{"compound": "HfSi5N8", "space_group": "No. 82", "system": "Va(Si)⁰ (site 1 of 2), 28-atom cell, from the pure elements", "method": "PET-OMat-S (machine-learned potential)", "defect formation energy [eV]": 7.74}
{"compound": "Nb2C", "space_group": "P-3m1", "system": "(11-20) surface, 4.7 Å film", "method": "GGA-PBE", "avg. NN distance r_NN [Å]": 2.098, "height difference between the highest and lowest nuclei in the film [Å]": 2.976, "smallest interatomic separation [Å]": 2.066}
{"compound": "L12 Fe3Pd", "space_group": "No. 221", "method": "vdW-DF", "total magnetic moment per atom [μB/atom]": 2.09}
{"compound": "Zn2SeTe", "space_group": "No. 31", "system": "(100) face, 4.1 Å film", "method": "GGA-PBEsol", "EA [eV]": 3.04}
{"compound": "HgZnSe2", "space_group": "No. 160", "system": "(11-20) face, 4.1 Å film", "method": "r²SCAN", "avg. NN distance r_NN [Å]": 2.437, "height difference between the highest and lowest nuclei in the film [Å]": 2.734, "smallest interatomic separation [Å]": 2.372}
{"compound": "InAl2P3", "space_group": "P3m1", "system": "(11-20) surface, 4.0 Å film", "method": "GGA-PBEsol", "γ_surf [J/m²]": 0.70}
{"compound": "3C-silicon carbide", "space_group": "No. 216", "system": "(110) face, 15.5 Å film, hydrogen-capped", "method": "GGA-PBE", "centre-to-centre vertical distance between the film's highest and lowest atoms other than hydrogen [Å]": 13.90, "d_min (non-H atoms only) [Å]": 1.875}
{"compound": "LiCl (lithium chloride)", "space_group": "No. 186", "system": "(11-20) face, 11.8 Å film", "method": "HSE06+D3(BJ)", "calculated band gap [eV]": 7.17, "lab value": "bulk LiCl (Fm-3m): band gap 9.5 eV (approximate, exciton absorption not clearly separated, optical absorption)"}
{"compound": "GaB5As6", "space_group": "Pmm2", "system": "Zn substituting for B (site 3 of 3), 1 in 10", "method": "r²SCAN", "length of lattice vector a [Å]": 3.478, "lattice constant b [Å]": 10.65, "c-axis lattice parameter [Å]": 5.055, "average nearest-neighbor distance at the 4-coordinate dopant site [Å]": 2.347, "atomic volume change ΔΩ/Ω_0 [%]": 3.907}
{"compound": "InGaS2", "space_group": "P63mc", "system": "sheet, 3 layers", "method": "HSE06@PBE", "calculated E_g^dir [eV]": 1.970}
{"compound": "LaTh3Zn2", "space_group": "No. 42", "method": "GGA-PBEsol", "atomic volume [Å³ per atom]": 25.9}
{"compound": "TaWMo3P5", "space_group": "No. 156", "method": "PET-OMat-S (machine-learned potential)", "C44 [GPa]": 178.9, "ν_H": 0.231}